Calculated properties

MgNb₂O₅ in Cmcm, No. 63 was studied in PET-OMAD-S (machine-learned potential), where its volume per atom equals 13.8 Å³ per atom.

Within DFT-PBEsol, AuBi₃Co in P2₁/m, No. 11 (-1% isotropic strain within the (001) plane) is found to have a volume per atom of 23.6 Å³ per atom.